Calculations on the (100) surface of Y4Ge3 (I-43d) (ending in Ge over 2 Y) with DFT-r2SCAN yield a work function of 4.16 eV.
With DFT-r2SCAN, we obtain for the monoclinic SrMg9Ga3 (001) surface (C2/m) (outermost layer MgGa, subsurface 2 Mg) a work function of 3.81 eV.
Calculations on the tetragonal ordered Ta0.2Nb0.8Mo (001) surface (P4/mmm) (outermost layer Nb, subsurface Mo, Nb, Mo, Nb, Mo and Nb) with DFT-r2SCAN yield a work function of 3.79 eV.
With DFT-r2SCAN, we obtain for the tetragonal Ba2Nb5O9 (100) surface (P4/mmm) (outermost layer Nb4O5, subsurface Ba2NbO4) a work function of 2.94 eV.
Calculations on the (110) surface of Sr6Al7O16 (I-43d) (ending in half a plane of Al2O4 over Al, O, SrO2, AlO, Sr, 2 O, Sr2Al, 2 O, Sr, AlO, SrO2, O, Al and Al2O4) with DFT-r2SCAN yield a work function of 3.30 eV.
Calculations on the tetragonal Mg2VRh5B2 (110) surface (P4/mbm) (outermost layer a half layer of Rh, subsurface B) with DFT-r2SCAN yield a work function of 4.35 eV.
With DFT-r2SCAN, we obtain for the (101) surface of MnAlSi (I4mm) (ending in half a plane of Si over Al) a work function of 4.11 eV.
With DFT-r2SCAN, we obtain for the orthorhombic MgRh6Al5 (001) surface (Immm) (outermost layer Rh2Al2, subsurface Rh2Al2) a work function of 4.82 eV.
Calculations on the tetragonal Y5PdAl4 (001) surface (P4/mmm) (outermost layer Y, subsurface Al, Y, Al, Y and Pd) with DFT-r2SCAN yield a work function of 3.46 eV.
Calculations on the orthorhombic BaAg (001) surface (Pnma) (outermost layer Ag, subsurface Ba) with DFT-r2SCAN yield a work function of 2.30 eV.
Calculations on the monoclinic Ba4SrAu3 (102) surface (Cc) (outermost layer BaSr0.5Au0.5 (out of Ba4SrAu2), subsurface a half layer of Au, Ba3SrAu1.5 (out of Ba4SrAu2) and Au) with DFT-r2SCAN yield a work function of 2.43 eV.
Calculations on the β′-NbRu (001) surface (outermost layer a half layer of Ru, subsurface Nb) with DFT-r2SCAN yield a work function of 3.95 eV.